Compound & Space group & Case & Functional & Remark & Result & experimental value \\
\hline
rocksalt ZrC & - & - & GGA-PBE & without LO-TO splitting & ω$_{max}$(Γ) 419 1/cm & zone-centre TO phonon = 13 THz (zone-centre optical mode, TO and LO not distinguished) \\
Cd2SnSe2Te & P3m1 & at 6 GPa & GGA-PBE & - & relative volume change -8.898 % & - \\
CoNiAl$_{2}$ & P2$_{1}$ & at 6 GPa & r²SCAN & - & average volume per atom 12 Å³ per atom & - \\
Hf3ZrTiN5 & Imm2 & +0.75% biaxial strain in the (001) plane & GGA-PBE & - & N(E) within ~0.2 eV of E$_{F}$ 0.348 states/eV per atom; E$_{strain}$ 2.012 meV/atom; average in-plane stress (tensile positive) 3.741 GPa & - \\
Li$_{5}$Sb & R32 & - & GGA-PBE & - & average volume per atom 18 Å³ per atom & - \\
Sn5Ge2Si3 & R3m & -1.5% uniaxial strain along [0001] & GGA-PBE & doubtful & N(E) within ~0.2 eV of E$_{F}$ 0.096 states/eV per atom & - \\
CuInTe$_{2}$ & C2/m & - & GGA-PBEsol & - & N(E) within ~0.2 eV of E$_{F}$ 0.659 states/eV per atom; avg. Fermi velocity v$_{F}$ 5.862 10⁵ m/s & - \\
antiperovskite Sc3InN & Pm-3m & - & MACE-MPA-0 (machine-learned potential) & - & formation enthalpy -1.1 eV/atom & - \\
LaRh$_{5}$ & P6/mmm & on the lattice of LaCo5 & GGA-PBEsol & - & N(E) within ~0.2 eV of E$_{F}$ 0.911 states/eV per atom & - \\
rhombohedral BaTiO$_{3}$ & - & +0.8% uniaxial strain along [0001] & GGA-PBEsol & - & strain averaged over the two transverse directions -0.089 % & - \\
Ni$_{4}$SiGe$_{3}$ & Pm & +3.6% shear strain between [001] and [100] & WC & - & N(E) within ~0.2 eV of E$_{F}$ 0.286 states/eV per atom & - \\
La$_{2}$HfN$_{2}$Se$_{2}$ & P$\bar{6}$m2 & - & MACE-MPA-0 (machine-learned potential) & - & formation enthalpy -1.3 eV/atom & - \\
Cs$_{2}$Mg$_{2}$SbBi & P4mm & - & PET-OMat-S (machine-learned potential) & - & shear modulus (VRH average) 10.84 GPa; polycrystalline Young's modulus (Hill) 26.31 GPa; c$_{11}$ 38.79 GPa; c$_{12}$ 6.81 GPa; c$_{13}$ 9.14 GPa; c$_{33}$ 17.86 GPa & - \\
hexagonal YMnO$_{3}$ & P6$_{3}$cm & - & PBE+U & - & formation enthalpy -3.1 eV/atom & - \\
BaSr$_{2}$Ti$_{2}$SnO$_{9}$ & P3m1 & +3% biaxial strain in the (11-20) plane & PET-OMat-S (machine-learned potential) & - & average volume per atom 14 Å³ per atom & - \\
Pb$_{5}$SSe$_{4}$ & I4/mmm & - & MACE-MPA-0 (machine-learned potential) & - & bulk modulus K 44 GPa & - \\
CuAu-ordered CuInSe$_{2}$ & - & - & r²SCAN & doubtful & min. optical phonon freq. at Γ (imag. as negative) 39.37 1/cm & - \\
rutile MgF$_{2}$ & - & - & GGA-PBEsol & - & static ε$_{r}$ 5 & static permittivity = 5.5 \\
PdNi$_{3}$Si$_{4}$ & Pm & +2% uniaxial strain along [001], other dimensions held & GFN1-xTB (tight binding) & doubtful: it relaxed to a cell whose proportions differ from the given one's by over 8% & E$_{strain}$ 2.424 meV/atom; uniaxial normal stress (compression negative) 2.412 GPa & - \\
GeSe & - & ultrathin sheet, on the lattice of GeS & rev-vdW-DF2 & - & electron affinity 3.7 eV & - \\
Ti$_{4}$PdPt$_{3}$Sn$_{4}$ & P$\bar{4}$3m & on the lattice of Ti4PdPt3Ge4 & GLLB-SC & - & electron effective mass 0.88 mₑ & - \\
In$_{2}$GaAlP$_{4}$ & P3m1 & - & GGA-PBE & - & electron effective mass 0.11 mₑ & - \\
Gd$_{2}$O$_{3}$ & P$\bar{4}$m2 & - & rigid-ion Morse (force field) & - & min. optical phonon freq. at Γ (imag. as negative) -103.8 1/cm & - \\
As2Se3 & R-3m & - & r²SCAN+rVV10 & - & theoretical energy band gap 0.3 eV & As2Se3 (amorphous): optical gap = 1.8 eV (300 K, optical absorption) \\